Calculated properties

| compound | space group | system | method | cleaving energy [J/m²] |
|---|---|---|---|---|
| MoSeTe | P-3m1 | free-standing 2D crystal, 3-layer stack | DFT-LDA | 0.2 |
| Sb2Te3 | R-3m | free-standing 2D crystal, 3-layer stack | MACE-MPA-0+D3(BJ) (machine-learned potential) | 0.5 |
| PtSeTe | P3m1 | free-standing 2D crystal, 2-layer stack | PBE+D3(BJ) | 0.9 |
| rhombohedral Bi2Se3 | - | free-standing 2D crystal, 1-layer | rev-vdW-DF2 | 0.3 |